Calculated properties

magnesium aluminium oxide spinel (space group #227), Sb_{Al} defect by r2SCAN with HSE06 band edges → highest stable charge state 2 e
AlInP2 (space group #115), Sn_{Al} defect by r2SCAN with HSE06 band edges (remark: a further charge may be stable; this method missed its lab check) → highest stable charge state 1 e, minimum stable charge state 0.00 e
rhombohedral dibismuth tritelluride, Ni_{i} defect by r2SCAN+rVV10 with HSE06 band edges (remark: a lower state may be missing; a charge may not be stable; this method missed its lab check) → highest stable charge state 2 e
BiSbTe3 (space group #10), N_{i} defect, an ordered alloy by r2SCAN+rVV10 with HSE06 band edges (remark: a lower state may be missing; a further charge may be stable; this method missed its lab check) → highest stable charge state 0.00 e, minimum stable charge state -1 e
Zn3MgSe4 (space group #215), Zr_{Mg} defect, an ordered alloy by r2SCAN with HSE06 band edges → highest stable charge state 2 e, minimum stable charge state 0.00 e
hafnium(IV) oxide (space group #29), Fe_{i} defect by hybrid DFT (HSE06) (remark: a lower state may be missing; a charge may not be stable; the carriers may be the host's own; this method missed its lab check) → highest stable charge state 5 e
Al2SbAs (space group #115), Sr_{Al} defect, an ordered alloy by r2SCAN+rVV10 with HSE06 band edges (remark: this method missed its lab check) → highest stable charge state 1 e, minimum stable charge state -1 e
Al4Sb3As (space group P-43m), H on Sb's site, an ordered alloy by r2SCAN+rVV10 with HSE06 band edges → highest stable charge state 2 e
silicon carbodiimide nitride (space group #41), Na_{Si} defect by hybrid DFT (HSE06) (remark: a further charge may be stable) → highest stable charge state 3 e, minimum stable charge state -3 e
Al7BN8 (space group #8), Mo_{i} defect, an ordered alloy by r2SCAN with HSE06 band edges (remark: a lower state may be missing; a further charge may be stable) → highest stable charge state 5 e
wurtzite CdSe (space group P63mc), Ir on Cd's site by r2SCAN+rVV10 with HSE06 band edges (remark: a charge may not be stable) → highest stable charge state 2 e
Al7InN8 (space group #8), Ce_{In} defect, an ordered alloy by r2SCAN with HSE06 band edges (remark: a further charge may be stable; not checked against measurements) → highest stable charge state 1 e, minimum stable charge state 0.00 e
hafnium(IV) silicate (space group #141), vanadium atom occupying a Hf lattice site by r2SCAN with HSE06 band edges (remark: a further charge may be stable; this method missed its lab check) → highest stable charge state 1 e, minimum stable charge state -2 e
Al3InAs4 (space group #215), K_{Al} defect, an ordered alloy by DD-RSH-CAM → highest stable charge state 1 e, minimum stable charge state -2 e
hexagonal La2O3 (space group P-3m1), Sr on La's site by hybrid DFT (HSE06) (remark: not checked against measurements) → highest stable charge state 2 e
Al8SbAs7 (space group F-43m), Pd on Al's site, an ordered alloy, on the 16e site with 3 As + 1 Sb neighbours at a mean 2.49 Å by DD-RSH-CAM → highest stable charge state 1 e